First-principles data

| Formula | System | Method | Remark | Result |
|---|---|---|---|---|
| otherwise H-terminated 4H-SiC(0001) | reaction H(g) + CH3* → CH4(g) (abstraction by a radical) at a surface Si atom, H* on an Si next to the site, 0.98 nm² cell | rev-vdW-DF2//r2SCAN+rVV10 | not checked against measurements | adsorption energy before reaction (negative if bound) -0.03 eV; reaction energy (from the separated reactants to the separated products) -1.03 eV; reaction energy (from the separated reactants to the adsorbed products, before desorption) -1.14 eV; desorption energy of the gaseous product 0.11 eV |
| reaction Rh(acac)(CO)2* → Rh(CO)2* + acac* on Rh(111) precovered with 10.2 Si per nm² | 1.57 nm² cell, acac: acetylacetonate | optB88-vdW//rev-vdW-DF2 | the same calculation in rev-vdW-DF2 missed its lab check on clean surfaces' barriers | activation barrier from the adsorbed reactant 0.24 eV; energy of the transition state relative to the gas-phase reactant -2.79 eV |
| reactant complex of the gas-phase ligand exchange Ni(CH2CHCH2)Cp + AlH(CH3)2 → NiHCp + Al(CH2CHCH2)(CH3)2 | 2S+1 = 1 | ωB97X-D3(BJ) | - | Al-C distance (bond that the reaction forms) 3.64 Å; Al-C Mayer bond order (bond that the reaction forms) 0.00 |
| Co(TMEDA)Cl2 + Si2H6 → CoH(TMEDA)Cl + SiH3SiH2Cl (ligand exchange, gas phase) | tmeda: tetramethylethylenediamine | transition-state theory with Eckart tunneling on PW6B95-D3(BJ)//ωB97X-D3(BJ) | not checked against measurements | log10 of the rate constant in cm³ molecule⁻¹ s⁻¹ (100 °C, high-pressure limit) -27.8; log10 of the rate constant in cm³ molecule⁻¹ s⁻¹ (200 °C, high-pressure limit) -25.1; log10 of the rate constant in cm³ molecule⁻¹ s⁻¹ (300 °C, high-pressure limit) -23.4; log10 of the rate constant in cm³ molecule⁻¹ s⁻¹ (400 °C, high-pressure limit) -22.1 |